DFT results

PBEsol (partly with r2SCAN force constants) + T-matrix and Boltzmann transport predicts that germanium incorporated on the indium sublattice in IGZO (R3m, No. 160) (ordered model, charge +1, no free-carrier scattering, averaged over directions) (remark: the same calculation in r2SCAN missed its lab check on dopants that give free carriers; the defect's scattering is probably a little low; the real, disordered material conducts heat much less well) has a n_defect for a 10% reduction in κL at 300 K of 1.5e+20 cm⁻³. r2SCAN+rVV10 predicts that scandium replacing aluminum paired with a vacancy of nitrogen at the 180-degree domain wall on (10-10) in wurtzite AlN (the zigzag inversion boundary IDB*, charge +1, defect at (0.333, 0.667, 0) and (-0.333, 0.333, 0) of the non-polar parent's cell, one defect per 93 Å² of wall) has a shortest Sc bond length at the most stable site at the domain wall of 2.00 Å, a Bader atomic charge of Sc in the minimum-energy configuration at the domain wall of 1.80 e, a minimum Sc bond length in the lower-energy domain of 2.01 Å and a QTAIM (Bader) net charge of Sc in its favored domain of 1.79 e. r2SCAN+rVV10 predicts that the etch step (*Ge)2(*SiH)GeH + CH3(g) → (*Ge)2(*SiH)Ge• + CH4(g) (CH3• taking H) on Si0.5Ge0.5(100) (2×1) reconstruction with one H on each atom of the dimers (1.22 nm² cell) (remark: this method missed its lab check on barriers; no saddle was found; one random arrangement of the alloy; semilocal DFT tends to lower or remove radicals' barriers) has an activation barrier relative to the initial state of 0.00 eV and an overall barrier including desorption (largest rise from any state to a later one) of 0.14 eV. DFT (r2SCAN) predicts that Mn at the coincidence interface of Rh(111) with Ta-terminated WC-type TaN(0001) (one solute atom per 1.00 nm², matched at 16:13 surface cells, rotated by 13.9°, TaN strained by 1.5% and 1.5%) (remark: not checked against measurements; an idealized interface, with no sites tried inside the TaN) has an E_seg at the most favorable segregation site, relative to a substitutional site in bulk Rh (negative if bound) of -0.03 eV. hybrid DFT (HSE06) predicts that a Si dangling bond (backed by three Si, a centre of the Pb family) near the interface of SiO2/Si(110) (0.8 Å into the Si from interface 2) (remark: one site in one model; this method failed its lab check) has an Et − Ev (+1/0), Si of 0.16 eV. rev-vdW-DF2//r2SCAN+rVV10 gives atomic Cl adsorbed on bare monoclinic HfO2(001) (coverage 0.95 per nm²) (remark: not checked against measurements; the surface is metastable, as it has a lower form; a bond of the surface opens) an E_ads (negative for stable adsorption) of -2.09 eV and an adsorption energy relative to ½ Cl2 of -0.68 eV. transition-state theory on HSE06-D3(BJ)//r2SCAN+rVV10 gives the reaction O-H* + MoCl5 → O-MoCl4* + HCl at a full inhibitor layer of (dimethylamino)trimethylsilane (bound by SiMe3(NMe2) + H* → SiC3H9* + C2H7N; 3.9 per nm²), less one molecule per cell, on amorphous Ta2O5 with 4.7 OH per nm² (1.27 nm² cell, gas at 10 Pa) (remark: not checked against measurements; from a constrained structure, not a true saddle; one patch of a glass that a learned potential made; the slab has a lower form; the true top may be higher; with estimated vibrations) an Arrhenius activation energy Ea with the adsorbed state as initial state, T = 400 °C of 1.46 eV, a log10[k(400 °C)/s⁻¹] for the adsorbed precursor state reacting of 1.5 and a log10 of the reactive uptake coefficient at 400 °C of -11.1. rev-vdW-DF2//r2SCAN+rVV10 gives the etch step (*Si)2(*SiF)SiF + F2(g) → (*Si)2SiF2 + *SiF2 (F2 breaking the Si-Si dimer bond) on (2×1)-reconstructed Si(100) carrying one F on every dimer atom (1.18 nm² cell) (remark: not checked against measurements) a reaction energy from the separated reactants to the product of -8.01 eV. LAK on r2SCAN geometries gives an H atom (neighbours Zn at 1.67 Å (which has 4 O), In at 2.19 Å (5 O); nearest O at 2.17 and 2.40 Å) with the most spin in its sphere at interstitial H (charge 0; as H on metal; nearest metals Zn at 1.7 Å, In at 2.2 Å, Zn at 2.4 Å, Zn at 2.6 Å and Zn at 3.2 Å) in amorphous InGaZnO_x (In/Ga/Zn molar ratio 1/1/2) (remark: a learned potential made the glass; the structure isn't a minimum in HSE06; this form is never the stable one in HSE06) a ¹H a_iso of 717 MHz, a principal ¹H hyperfine coupling constant of least magnitude of 714 MHz, a second-strongest principal hyperfine coupling to the hydrogen-1 nucleus of 717 MHz and a principal ¹H hyperfine coupling constant of greatest magnitude of 721 MHz. r2SCAN+rVV10 predicts that polar orthorhombic HfO2 (space group 29) with a cation-site Ti fraction of 12.5% (stress-free, one quasi-random Hf28Ti4O64 cell, uniform polarization reversal with the polar and spacer layers swapping roles) has a saddle-point volume per cation site of 34.41 Å³ and a theoretical band gap (at the transition state) of 3.74 eV. DFT (LDA) gives an antiparallel bilayer of HfS2 midway between AbC AcB and AbC BaC stacking (sites lettered from the bottom, anions in capitals, doped by two symmetric gates, carriers at 300 K, atoms held fixed) (remark: not checked against measurements) an electronic free energy relative to AbC AcB stacking with 3×10¹³ electrons per cm² of 10.44 meV per unit cell. r2SCAN+rVV10 predicts that GaN:Be,O (layered hexagonal, planarity enforced, Be = 2.08% of cations, O = 2.08% of anions) (stress-free, one quasi-random Ga47BeN47O cell) has an effective CN of Ga of 3.5, an average bond distance of Ga to its bonded neighbors of 1.930 Å, an effective CN of Be of 3.0, an average bond distance of Be to its bonded neighbors of 1.712 Å, an effective CN of N of 3.4 and an average bond distance of N to its bonded neighbors of 1.924 Å. RPBE//rev-vdW-DF2 predicts that dissociation of adsorbed SiN(CH3)2 into adsorbed N(CH3)2 and an adsorbed Si atom on Si-terminated CoSi2(111) (remark: the saddle has no imaginary mode on a rigid slab) has an intrinsic activation energy of the surface step, from the adsorbed reactant of 0.74 eV. B2GP-PLYP-D3(BJ)//ωB97X-D3(BJ) predicts that the gas-phase dissociative ionization e⁻ + HfF4(C2H4) → HfF3(C2H4)⁺ + F + 2 e⁻ (remark: not checked against measurements) has a thermodynamic energy threshold E_thr at 0 K of 13.21 eV. r2SCAN-D4//PBE0-D3(BJ) gives the gas-phase reaction Ti(SiMe3)4 → Ti(SiMe3)3 + SiMe3 (remark: not checked against measurements) a bond dissociation energy at 298 K (as an enthalpy) of 188.4 kJ mol⁻¹. r2SCAN-D4//ωB97X-D3(BJ) gives the gas-phase abstraction TaH3Cp2 + OH → TaH2Cp2 + H2O (remark: the same calculation in ωB97M-V missed its lab check on transition metals' reaction enthalpies; strong spin-orbit coupling is left out) an enthalpy change of the reaction at 298 K of -218.2 kJ mol⁻¹. r2SCAN+rVV10 predicts that an Rh adatom on suspended graphene with a V4 vacancy (a C atom plus its three nearest neighbours) (remark: this method missed its lab check) has an Eb at the lowest-energy site, relative to the free atom (positive = bound) of 5.31 eV, an E_f at the lowest-energy site (μ_Rh = bulk Rh) of 0.47 eV and an energy of the lowest-energy site referenced to the adatom on the pristine sheet of -3.92 eV. rev-vdW-DF2 predicts that EtNH2 adsorbed on bare Cu(111) (coverage 1.14 per nm², intact) (remark: the same calculation in r2SCAN+rVV10 missed its lab check) has an E_ads (negative for stable adsorption) of -0.87 eV. r2SCAN on r2SCAN+rVV10 geometries gives the reaction Si-C + H2 → Si-H + H-C of one molecule with one Si-C bond in hydrogenated amorphous silicon carbide (SiC:H) with 42% H (modelled as Si40C44H60) (lowest found in a search over such bonds) (remark: the same calculation in r2SCAN+rVV10 missed its lab check on reaction energies; the glass is a bond-switching model) an E(product) − E(empty glass) − E(free molecule) of -0.78 eV. scalar-relativistic r2SCAN gives the isolated neutral C–Ir diatomic system (lowest electronic state found, spin-unrestricted) a Nα − Nβ at R = 1.1 Å of 1, a Nα − Nβ at R = 1.2 Å of 1, a Nα − Nβ at R = 1.3 Å of 1 and a Nα − Nβ at R = 1.4 Å of 1. RPBE//r2SCAN+rVV10 predicts that the reaction S(surface) + 1/2 O2(g) → O(surface) + 1/2 S2(g) on monolayer MoS2, after replacing 0.7 S per nm² by O (1.40 nm² cell) (remark: not checked against measurements) has a cumulative average reaction energy up to this coverage, starting from zero of -0.69 eV. rev-vdW-DF2 gives the reaction Mo(cyclo[CCHCHCHCHCH])* → Mo* + cyclo[CCHCHCHCHCH]* on Si-terminated tetragonal MoSi2(112) (remark: this method missed its lab check; DFT didn't follow the whole path) an intrinsic activation energy of the surface step, from the adsorbed reactant of 1.76 eV. r2SCAN+rVV10 gives a C atom (bonded to 3 H and C) of intact adsorbed EtOH on bare m-ZrO2(-111) surface (coverage 0.75 per nm²) a bond length d(C-H) of 1.09 Å, a d(C–C) of 1.51 Å and a height above the topmost non-hydrogen atom of the adsorbate-free surface of 2.4 Å. r2SCAN+rVV10 predicts that the reaction 2 Bi (top layer) → Bi2(g) + a dimer vacancy (desorption of a group V dimer) at the two atoms of one dimer (bare Bi and bare Bi) on clean Si(001)-2×1, strained by +3.0% in its plane, with its top layer of Bi (2.51 nm² cell) (remark: not checked against measurements; for the first to leave a perfect terrace) has a reaction energy to the separated products of 5.00 eV. rev-vdW-DF2 gives the reaction CHCHC* → CHC* + CH* on Si-terminated TiSi(210) (axes b < c < a) (remark: not checked against measurements) a reaction energy for separately adsorbed reactants and products of 0.64 eV. r2SCAN+rVV10//rev-vdW-DF2 gives Ti(N(CH3)2)2 adsorbed on Si/Ti-terminated Ti5Si3(0001) (remark: the same calculation in rev-vdW-DF2 missed its lab check; run without spin, with rev-vdW-DF2's change with spin added; the program warned about an electronic state) a formation energy ΔEf with respect to solid titanium and gaseous CH4, NH3 and H2 of 0.77 eV. r2SCAN-D4//PBE0-D3(BJ) predicts that the gas-phase reaction Te(NHtBu)2 → Te(NH2)(NHtBu) + Me2C=CH2 (remark: not checked against measurements) has a ΔH‡_298K for a single step of 235.3 kJ mol⁻¹. DD-PBE0 on HSE06 geometries gives fluorine incorporated on the oxygen sublattice complexed with arsenic incorporated on the silicon sublattice in alpha-quartz silicon(IV) oxide (P3221, No. 154) (charge +1, spin 1/2, about C1 symmetry, nucleus: O with 2 Si at 1.64 Å, 2.59 Å from the atom with the most spin) (remark: this charge is never the stable one) an isotropic ¹⁷O hyperfine constant A_iso of -87.6 MHz, an axial component of the ¹⁷O hyperfine tensor, (A∥ − A_iso)/2 of -17.2 MHz and a Voronoi spin population of the atom of 0.110 electrons. DFT (r2SCAN) gives an O atom (bonded to 3 Ga; 3.40 Å from the defect) at interstitial H (charge -1; as H on metal; nearest metals Ga at 1.5 Å, Ga at 2.0 Å, Ga at 3.2 Å, Zn at 3.3 Å and Ga at 3.6 Å) in amorphous ternary oxide containing gallium and zinc in a mole ratio of 5 to 1 (remark: such values missed their lab check; a learned potential made the glass; usually not the lowest form at this charge; includes a lasting rearrangement of the glass) an electric quadrupole coupling constant C_Q of the O-17 nucleus of 3.93 MHz and a ηQ of 0.43. r2SCAN-D4//PBE0-D3(BJ) gives the gas-phase reaction MgCpPh → MgCp + Ph (remark: not checked against measurements) a bond dissociation energy at 298 K (as an enthalpy) of 277.9 kJ mol⁻¹. hybrid DFT (HSE06) gives Ir on Pd's site in free-standing monolayer PdS2 (pentagonal) (remark: such sites, shapes and spins missed their lab check) a N_↑ − N_↓ (q = +1) of 0.0 μB, a nearest-neighbour Ir–S distance in charge state +1 of 2.16 Å, a Bader charge on Ir (q = +1) of 0.46 e, a N_↑ − N_↓ (q = 0) of 1 μB, a nearest-neighbour Ir–S distance in charge state 0 of 2.24 Å and a Bader charge on Ir (q = 0) of 0.43 e. DFT (PBEsol) gives Ag_6 on clean GaAs(110) (lowest form found, unreacted with the surface) (remark: the same calculation in r2SCAN+rVV10 missed its lab check; a larger cell may hold a lower, longer shape; the flat form isn't level) an energy gain per atom on clustering of isolated adatoms (positive if clustering is favorable) of 0.54 eV, an E_(N−1) + E1 − EN (adsorbed clusters and isolated adatom) of 0.87 eV, an E/atom above the bulk metal of 0.66 eV, an average binding energy per atom of the supported cluster, free-atom reference (positive = bound) of 2.43 eV, a fragmentation energy into adsorbed clusters of 4 and 2 atoms of 0.29 eV and a fragmentation energy into adsorbed clusters of 3 and 3 atoms of 0.49 eV.